Simulation summary

methylated amorphous SiO2 (a model of SiOCH), with 2.8 Si-CH3 and 1.4 OH per nm², reaction aniline → NHPh* + H* (by N-H scission, opening one of the surface's Si-O bonds), 1.45 nm² cell, gas at 10 Pa by transition-state theory on ωB97M-V//r2SCAN+rVV10 (remark: r2SCAN+rVV10 missed its lab check on sticking probabilities; one patch of a glass that a learned potential made; the product can fall back, so it assumes a further step that takes 1 s; the slab may have a lower form) → log10 of the net rate per site in s⁻¹, ignoring competing reactions (150 °C) -7.7, log10 of the net rate per site in s⁻¹, ignoring competing reactions (250 °C) -8.5, log10 of the net rate per site in s⁻¹, ignoring competing reactions (350 °C) -9.3, log10 of the net rate per site in s⁻¹, ignoring competing reactions (450 °C) -9.9